DFT results

Calculations on orthorhombic Ag$_{3}$SiSe$_{4}$ (space group Pmn2$_{1}$) with r2SCAN+rVV10 yield an E$_{form}$ of -0.24 eV per atom.